DFT results

BaO₂ (barium peroxide) (Pnma, no. 62) by r²SCAN -> calculated band gap 4.08 eV
AuCuSn2 (P-3m1), -3.6% uniaxial strain along [0001] by PBEsol -> min. optical phonon freq. at Γ (imag. as negative) 77.31 1/cm
CaSi₂ (calcium disilicide) (Fm3̄m, no. 225) by r²SCAN -> crystal density 2.201 g/cc, mean NN distance 2.868 Å, cell length a 6.623 Å, closest interatomic contact involving calcium 2.868 Å [lab value: CaSi2 (C12, R-3m): density 2.5 g/cm³]
TiPtSi (F4̄3m, no. 216), +0.5% [001] uniaxial strain by PBE -> mean atomic volume 17.1 Å3/atom
CrNbCN (R3m) by PBE -> crystal density 7.056 g/cc, mean NN distance 2.102 Å, cell length a 3.089 Å, lattice parameter c 14.61 Å, mean bond length between the Nb site and its 6 nearest neighbours 2.196 Å
LuSc₂N₃ (P3̄m1, no. 164) by PET-OMat-S (machine-learned potential) -> G_VRH 142.9 GPa, VRH Young's modulus 341.1 GPa, elastic stiffness c11 376.7 GPa, elastic stiffness c12 94.24 GPa, elastic stiffness c13 85.45 GPa, elastic stiffness c33 386.4 GPa
Ga₄PN₃ (P4̄3m, no. 215), external pressure of 5 GPa by r2SCANh -> calculated band gap 0.67 eV
tetragonal lanthanum oxychloride (P4/nmm, no. 129) by PBE -> CBM effective mass 0.89 mₑ
Li₆S₂HI (C2, no. 5), ε_biax = -3% in the (001) plane by PBEsol -> longest H–X distance (X = first-shell neighbor) 1.821 Å, out-of-plane strain normal to (001) 3.359 %
TiPt₃SSe₇ (P3m1, no. 156), ε_biax = -1.2% in the (112̄0) plane by PBE+D3(BJ) -> out-of-plane strain normal to (112̄0) 0.652 %
W₆PtPd (P4/mmm, no. 123) by PBE -> formation energy per atom 0.10 eV/atom
SrGa₂TiO₆ (R32, no. 155) by LDA (remark: doubtful) -> direction-averaged hole mass mh (harmonic mean) 1.907 mₑ
InAl₅P₆ (Cm, no. 8) by GFN1-xTB (tight binding) -> mean atomic volume 22.4 Å3/atom
KScZr₂O₆ (Amm2, no. 38) by SevenNet-l3i5 (machine-learned potential) -> mean atomic volume 14.6 Å3/atom
Ge4SSe3 (Pm) by rev-vdW-DF2 -> shortest Ge–neighbor distance in the first coordination shell 2.436 Å, longest Ge–X distance (X = first-shell neighbor) 2.603 Å
Ni₄ZnO₅ (Immm, no. 71), ε_biax = -0.75% in the (001) plane by rigid-ion Morse (force field) -> mean atomic volume 9.1 Å3/atom
CdCl₂ (cadmium chloride), 2D slab, under an in-plane biaxial strain of -0.8% by PBE -> calculated band gap 3.95 eV
In₂Si₂O₇ (indium disilicate) (C2/m, no. 12) by PBEsol -> CBM effective mass 0.35 mₑ
ZrS₂ (zirconium disulfide), 2D slab by HSE06@PBE -> calculated smallest valence-to-conduction band gap at the same k-point 2.873 eV
Mn₂STe (Pm, no. 6), +1.5% [100] uniaxial strain by PET-OMat-S (machine-learned potential) (remark: doubtful: it relaxed to a cell whose proportions differ from the given one's by over 8%) -> mean atomic volume 26.5 Å3/atom
Sc2GaAlO6 (R3) by PBEsol -> direction-averaged hole mass mh (harmonic mean) 1.566 mₑ, G_VRH 90.98 GPa, VRH Young's modulus 237.8 GPa, elastic stiffness c11 354.1 GPa, elastic stiffness c12 174.1 GPa
AgBSn (P63/mmc) by PET-OMAD-S (machine-learned potential) (remark: without LO-TO splitting) -> highest phonon wavenumber at q = 0 (without LO–TO splitting) 566 1/cm
MgCdGe2P4 (I-4), -2.4% biaxial strain in the (001) plane by PET-OMat-S (machine-learned potential) -> mean atomic volume 22.3 Å3/atom
alpha-GeTe (R3m) by PBEsol -> min. optical phonon freq. at Γ (imag. as negative) 73.99 1/cm